Computed values

## monoclinic Cr5 Te8 [C2/m], under biaxial strain of +2% in the (001) plane
LDA results
lattice parameter a: 11.43 Å
unit-cell parameter b: 7.873 Å
lattice parameter c: 8.682 Å
ρ: 7.173 g/cm³
average nearest-neighbour interatomic distance: 2.642 Å
min. Cr–1NN distance: 2.628 Å

## monoclinic Ge1 O8 Si3 [C2]
LDA results
lattice parameter a: 6.948 Å
unit-cell parameter b: 6.938 Å
lattice parameter c: 6.822 Å
ρ: 2.877 g/cm³
average nearest-neighbour interatomic distance: 1.623 Å
angle between the a and c axes of the conventional cell: 90.22 deg